{"formula": "V2O(PO4)", "sg": "I41/amd", "xc": "r2SCAN+U", "elastic constant C11 [GPa]": 323, "elastic constant C12 [GPa]": 133, "elastic constant C13 [GPa]": 116, "elastic constant C33 [GPa]": 225, "elastic constant C44 [GPa]": 97.7, "elastic constant C66 [GPa]": 111}
{"formula": "Ti4Al2CN", "sg": "P-3m1", "xc": "r2SCAN", "elastic constant C11 [GPa]": 315, "elastic constant C12 [GPa]": 53.7, "elastic constant C13 [GPa]": 92.3, "elastic constant C33 [GPa]": 290, "elastic constant C44 [GPa]": 130, "elastic constant C14 [GPa]": 0.9}